Simulation summary

Q: What does HSE06+D3 give for orthorhombic GeSbTe [Pnna, orthorhombic]?
A: The calculated smallest direct band-gap energy E$_g$,dir is 0.79 eV, the mass per unit volume is 5.95 g/cm3 and the decomposition energy ΔE$_d$ (compound minus competing phases) is 90 meV per atom.

Q: What does Boltzmann equation in r2SCAN give for orthorhombic ThIrSb [Pnma, orthorhombic]?
A: The fractional contribution of intermode tunnelling to κ$_{ph}$ at T = 300 K from the phonon Boltzmann equation in r2SCAN is 9.49 % and the r2SCAN BTE mode-averaged phonon linewidth normalized by frequency at 300 K is 2.38 %.

Q: What does DFT-HSE06 give for delafossite AgTaN$_2$ [R$\bar{3}$m, rhombohedral]?
A: The low-frequency dielectric constant is 135.

Q: What does DFT-HSE06 give for tetragonal BaBe$_2$As$_2$ [I4/mmm, tetragonal]?
A: The calculated smallest direct band-gap energy E$_g$,dir is 0.77 eV.

Q: What does G0W0 from r2SCAN (with r2SCAN's spin-orbit coupling added) give for orthorhombic Lu$_2$Sn$_2$O$_7$ [Imma, orthorhombic]?
A: The calculated direct QP gap (G₀W₀+SOC) is 4.48 eV and the calculated minimum direct gap minus fundamental gap from G0W0 with spin-orbit coupling is 0.06 eV.

Q: What does DFT-HSE06 give for tetragonal LaAc$_3$Al$_4$O$_{12}$ [P4/mmm, tetragonal]?
A: The calculated band gap E$_g$ is 5.4 eV.

Task: estimate the a device simulation on DFT inputs result for BaSn2O5 [Pbam] (wavelength: 266, thickness: 1000, diameter: 30, bias: 2, gap: HSE06, bands: semilocal, hole mobility: 0.75) (remark: with an input set by hand).
Answer: hole mobility in the photodiode 0.8 cm²/(V s)

Task: estimate the DFT-r2SCAN result for orthorhombic Ca$_2$Pd$_4$Sn$_3$ [Cmce, orthorhombic].
Answer: intermediate principal plasma energy normalized to the largest 0.93, flat-surface absorptance averaged over the solar spectrum 34 %, visible light transmittance of a film 10 nm thick 42 %, localised surface plasmon Q factor (−ε$_1$/ε$_2$) for 633 nm light 0.88, optical reflectivity at a wavelength of 633 nm 66 % and difference in %R between polarizations (λ = 633 nm) 2 points